Calculated properties

When a surface Hf atom (bonded to 6 O, and to O of the adsorbate; 3.9 Å below the adsorbate-free surface's top heavy atom) beside intact adsorbed HCOOH on amorphous HfO₂ with a surface fluorine density of 6.7 nm⁻² (at a coverage of 0.84/nm²) is calculated with r2SCAN ΔSCF on r2SCAN+rVV10 geometries (remark: its lab check passed, but had no case like this; one small patch, and a learned potential made the glass; the surface is metastable, as it has a lower form; its calibration, in a metal, may not carry over; at best metastable, as a reacted form is lower; a bond of the surface opens; less sure for a transition metal in a compound), the binding energy Eb of the hafnium 4f7/2 level with respect to the vacuum level of the surface without adsorbates (calibrated to one measured line) is 22.45 eV.
When a Hf atom (bonded to 4 Cl, and to 2 O of the surface) of intact adsorbed HfCl4 on hydroxylated α-Al₂O₃(0001) substrate with 5.1 × 10¹⁴ terminal and 5.1 × 10¹⁴ bridging OH groups per cm² (at a coverage of 0.73/nm²) is calculated with PBEsol ΔSCF on r2SCAN+rVV10 geometries (remark: its lab check passed, but had no case like this; its calibration, in a metal, may not carry over; a bond of the surface opens; less sure for a transition metal in a compound), the binding energy Eb of the hafnium 4f7/2 level with respect to the vacuum level of the surface without adsorbates (calibrated to one measured line) is 23.11 eV.
We ran r2SCAN ΔSCF on r2SCAN+rVV10 geometries on a Hf atom (in C6H17HfN2S; bonded to 2 N and S, and to 2 O of the surface) of the adsorbed product of the step O-Hf(NEtMe)3* + H2S → O-Hf(NEtMe)2(SH)* + HNEtMe (earlier: Hf(NEtMe)4 binds at O-H and loses NEtMe as HNEtMe) on (101) face of alpha-cristobalite SiO₂ carrying 4.9 hydroxyls per square nanometre as single silanols (at a coverage of 0.61/nm²) (remark: its lab check passed, but had no case like this; its calibration, in a metal, may not carry over; the product may have lower forms; less sure for a transition metal in a compound) and found that its binding energy Eb of the hafnium 4f7/2 level with respect to the vacuum level of the surface without adsorbates (calibrated to one measured line) is 21.04 eV.